* Ni$_2$Al$_3$ (P-3m1, trigonal), 0.2 at.% excess Ni: RPBE + dilute-defect thermodynamics (remark: the same calculation in r2SCAN missed its lab check on diffusion in compounds; a lower path may exist) effective activation energy at 300 °C of diffusion by the Al antisite-vacancy pair, formation plus migration (in the basal plane) 4.45 eV, effective activation energy at 300 °C of diffusion by the Ni antisite-vacancy pair, formation plus migration (in the basal plane) 4.63 eV, effective activation energy at 300 °C of diffusion by the divacancy, formation plus migration (in the basal plane) 4.27 eV
* Re2Al (I4/mmm), 0.2 at.% excess Re: PBEsol + dilute-defect thermodynamics (remark: the same calculation in r2SCAN missed its lab check on diffusion in compounds; a lower path may exist) effective activation energy at 300 °C of diffusion by the Al antisite-vacancy pair, formation plus migration (along c) 9.35 eV, effective activation energy at 300 °C of diffusion by the divacancy, formation plus migration (along c) 9.64 eV, effective activation energy at 300 °C of diffusion by the Al interstitial, formation plus migration (along c) 9.51 eV, effective activation energy at 300 °C of diffusion by the Re interstitial, formation plus migration (along c) 8.50 eV
* Al$_3$Ni (Pnma, orthorhombic), 0.2 at.% excess Al: RPBE + dilute-defect thermodynamics (remark: the same calculation in r2SCAN missed its lab check on diffusion in compounds; a lower path may exist) effective activation energy at 300 °C of diffusion by the Al antisite-vacancy pair, formation plus migration (along b) 2.12 eV, effective activation energy at 300 °C of diffusion by the Ni antisite-vacancy pair, formation plus migration (along b) 4.77 eV
* CuAl (C2/m, monoclinic), 0.2 at.% excess Cu, cell with β = 125°: RPBE + dilute-defect thermodynamics (remark: the same calculation in r2SCAN missed its lab check on diffusion in compounds; a lower path may exist) effective activation energy at 300 °C of diffusion by the Al antisite-vacancy pair, formation plus migration (along c) 2.42 eV, effective activation energy at 300 °C of diffusion by the Cu antisite-vacancy pair, formation plus migration (along c) 1.92 eV
* Al$_5$Mo (R-3c, rhombohedral), 0.2 at.% excess Mo: r²SCAN + dilute-defect thermodynamics (remark: this method missed its lab check on diffusion in compounds; uses lower magnetic states in which it wasn't relaxed) effective activation energy at 300 °C of diffusion by the Al antisite-vacancy pair, formation plus migration (in the basal plane) 10.34 eV
* Al$_2$Ti (Cmmm, orthorhombic), 0.2 at.% excess Al, with the a axis shorter than b: r²SCAN + dilute-defect thermodynamics (remark: this method missed its lab check on diffusion in compounds; may not be converged with the cell's size; uses lower magnetic states in which it wasn't relaxed) effective activation energy at 300 °C of diffusion by the Al antisite-vacancy pair, formation plus migration (along b) 3.03 eV
* Al3Zr (I4/mmm), 0.2 at.% excess Al, D023 structure: PBEsol + dilute-defect thermodynamics (remark: the same calculation in r2SCAN missed its lab check on diffusion in compounds; a lower path may exist) effective activation energy at 300 °C of diffusion by the Al antisite-vacancy pair, formation plus migration (in the basal plane) 3.40 eV, effective activation energy at 300 °C of diffusion by the divacancy, formation plus migration (in the basal plane) 4.28 eV